FeCoAs2 in Pmn21
functional: DFT-PBEsol
lattice constant a: 3.409 Å
lattice constant b: 5.207 Å
lattice constant c: 5.814 Å
density: 8.516 g/cm³
mean distance to the nearest neighbour: 2.293 Å
shortest distance between two atoms: 2.289 Å

orthorhombic PbTi₃O₈ in Cmmm
functional: DFT-PBEsol
lattice constant a: 6.620 Å
lattice constant b: 6.627 Å
lattice constant c: 6.135 Å

cubic CoNi₃Si₈ in Pm-3m, Bi on the Si site, site fraction 1/16
functional: DFT-PBE
lattice constant a: 5.515 Å
mean distance from the doped site to its 4 nearest neighbours: 2.526 Å
change in volume per atom: 6.232 %

rhombohedral Cd₂InGa₃O₈ in R-3m
functional: DFT-PBE
lattice constant a: 6.208 Å
lattice constant c: 15.71 Å